Calculated properties

* amorphous InGaZnO4 quenched at 3 K/ps, O atom (bonded to 2 Ga and 2 Zn; 2.78 Å from the defect) at an O vacancy holding two H (charge +2; as one H on metal and a hydroxyl; the missing O was bonded to 1 In, 1 Ga and 2 Zn; nearest metals Ga at 1.9 Å, Zn at 2.1 Å, Zn at 2.5 Å, In at 2.6 Å and Ga at 3.5 Å): LAK on r2SCAN geometries (remark: such values missed their lab check; a learned potential made the glass; includes a lasting rearrangement of the glass) ¹⁷O C_Q 4.39 MHz